Relaxed structures from a DFT study of these cases:
- solid Co(C7H9N)2(hfac)2 (C7H9N has SMILES CCc1ccncc1); molecular crystal, an ordered model of a disordered crystal
- gaseous Co(C7H9N)2(hfac)2 (C7H9N has SMILES CCc1ccncc1); an ordered model of a disordered crystal

They can include metastable forms, forms that only their symmetry keeps from distorting, and reference structures, such as a clean host or a free molecule. Many lattices were held, and may come from another functional.

The crystal (CoC24H20N2O4F12, net moment 6 μB), relaxed in rev-vdW-DF2 with the lattice free:
{"group": "P2_1/c", "cell": {"a": 7.91, "b": 8.959, "c": 19.469, "beta": 100.23}, "sites": [["C", "4e", 0.0133, 0.6829, 0.161], ["C", "4e", 0.0261, 0.5782, 0.1086], ["C", "4e", 0.1217, 0.0254, 0.4335], ["C", "4e", 0.1477, 0.6302, 0.7546], ["C", "4e", 0.1522, 0.2279, 0.332], ["C", "4e", 0.1737, 0.7395, 0.2072], ["C", "4e", 0.2246, 0.5862, 0.493], ["C", "4e", 0.2945, 0.1687, 0.376], ["C", "4e", 0.3555, 0.7003, 0.4754], ["C", "4e", 0.3714, 0.2354, 0.1686], ["C", "4e", 0.4307, 0.6756, 0.4165], ["C", "4e", 0.4527, 0.224, 0.6049], ["Co", "2d", 0.5, 0, 0.5], ["F", "4e", 0.0623, 0.642, 0.4734], ["F", "4e", 0.1977, 0.2206, 0.1502], ["F", "4e", 0.2309, 0.0474, 0.9602], ["F", "4e", 0.2482, 0.5593, 0.5629], ["F", "4e", 0.4005, 0.1534, 0.7177], ["F", "4e", 0.4331, 0.1065, 0.2008], ["H", "4e", 0.0669, 0.6613, 0.7929], ["H", "4e", 0.0869, 0.5348, 0.724], ["H", "4e", 0.1149, 0.5559, 0.9747], ["H", "4e", 0.1517, 0.5378, 0.1007], ["H", "4e", 0.1726, 0.1912, 0.7925], ["H", "4e", 0.2334, 0.6441, 0.2388], ["H", "4e", 0.2667, 0.73, 0.6734], ["H", "4e", 0.2717, 0.5911, 0.7836], ["H", "4e", 0.401, 0.5726, 0.3872], ["H", "4e", 0.4251, 0.202, 0.3714], ["N", "4e", 0.2809, 0.0695, 0.4266], ["O", "4e", 0.3764, 0.6894, 0.0171], ["O", "4e", 0.4013, 0.0993, 0.578]]}

A free molecule (24 C, 1 Co, 12 F, 20 H, 2 N and 4 O atoms, net moment 3 μB), relaxed in rev-vdW-DF2:
63
pbc="F F F"
H -2.158 0.166 3.816
H 2.194 -0.205 -3.834
H 3.616 -1.918 3.146
H 0.791 -4.835 1.665
H -3.646 1.947 -3.121
H -0.782 4.84 -1.668
H 2.396 -0.2 1.822
H -0.313 -2.986 0.401
H -2.406 0.212 -1.839
H 0.339 2.976 -0.442
H 4.601 -5.138 4.648
H 4.994 -3.835 3.508
H 3.929 -3.514 4.899
H -4.667 5.192 -4.546
H -5.033 3.884 -3.402
H -4.02 3.564 -4.832
H 2.217 -5.124 3.942
H 3.265 -5.439 2.572
H -2.259 5.147 -3.924
H -3.257 5.469 -2.519
F -4.411 -1.278 1.272
F -3.048 -2.851 1.978
F -3.868 -1.389 3.396
F -0.885 1.783 4.944
F -0.145 3.238 3.476
F 1.166 1.618 4.175
F 4.465 1.119 -1.253
F 3.191 2.765 -1.96
F 3.956 1.278 -3.384
F 0.888 -1.779 -4.984
F 0.027 -3.2 -3.549
F -1.165 -1.494 -4.255
O -1.76 -0.748 0.629
O 0.122 1.196 1.605
O 1.775 0.727 -0.656
O -0.129 -1.191 -1.648
C -1.668 0.178 2.846
C 1.692 -0.206 -2.87
C 2.749 -2.214 2.555
C 1.185 -3.818 1.733
C -2.766 2.235 -2.545
C -1.181 3.825 -1.738
C 2.074 -1.244 1.819
C 0.563 -2.799 1.026
C -2.08 1.255 -1.832
C -0.549 2.798 -1.054
C -2.176 -0.637 1.824
C -0.576 1.037 2.653
C 2.21 0.594 -1.841
C 0.575 -1.036 -2.693
C 2.308 -3.541 2.527
C -2.321 3.56 -2.511
N 0.995 -1.523 1.069
N -0.987 1.524 -1.099
C -3.387 -1.536 2.13
C -0.118 1.922 3.826
C 3.466 1.437 -2.123
C 0.091 -1.882 -3.883
C 4.192 -4.258 4.132
C -4.249 4.305 -4.05
C 2.979 -4.654 3.295
C -3.004 4.684 -3.253
Co 0.003 -0.002 -0.018

A free molecule (24 C, 1 Co, 12 F, 20 H, 2 N and 4 O atoms, net moment 3 μB), relaxed in rev-vdW-DF2:
63
pbc="F F F"
H 3.227 -2.191 2.034
H -3.221 2.203 -2.032
H 1.339 3.384 3.668
H 3.776 3.545 0.105
H -3.79 -3.534 -0.109
H -1.34 -3.409 -3.665
H 0.016 1.568 2.572
H 2.351 1.72 -0.842
H -2.359 -1.71 0.83
H -0.012 -1.591 -2.577
H 5.323 4.818 3.884
H 4.313 3.387 4.216
H 5.342 3.429 2.767
H -4.328 -3.402 -4.214
H -5.352 -3.439 -2.761
H -5.336 -4.832 -3.873
H 3.958 5.334 1.842
H 2.933 5.294 3.289
H -3.965 -5.341 -1.834
H -2.944 -5.305 -3.283
F 4.778 -2.381 0.293
F 3.742 -2.465 -1.64
F 4.527 -0.552 -0.897
F 2.262 -2.478 4.151
F 0.102 -2.774 3.887
F 0.88 -0.798 4.455
F -3.648 2.664 1.575
F -4.453 0.681 1.077
F -4.775 2.372 -0.288
F -2.271 2.467 -4.158
F -0.094 2.663 -3.965
F -0.982 0.712 -4.455
O 1.72 -0.865 -0.634
O 0.129 -0.977 1.76
O -1.706 0.871 0.629
O -0.133 0.962 -1.776
C 2.401 -1.722 1.507
C -2.396 1.729 -1.508
C 1.607 3.044 2.665
C 2.954 3.133 0.694
C -2.964 -3.129 -0.699
C -1.609 -3.061 -2.665
C 0.865 2.033 2.066
C 2.168 2.119 0.158
C -2.175 -2.116 -0.167
C -0.864 -2.05 -2.07
C 2.561 -1.405 0.15
C 1.203 -1.495 2.198
C -2.544 1.427 -0.147
C -1.208 1.479 -2.211
C 2.684 3.618 1.98
C -2.692 -3.626 -1.98
N 1.142 1.569 0.833
N -1.143 -1.576 -0.841
C 3.912 -1.713 -0.52
C 1.122 -1.897 3.681
C -3.867 1.794 0.549
C -1.147 1.843 -3.705
C 4.7 4.04 3.419
C -4.712 -4.052 -3.413
C 3.548 4.67 2.62
C -3.557 -4.679 -2.615
Co 0.001 -0.004 -0.006
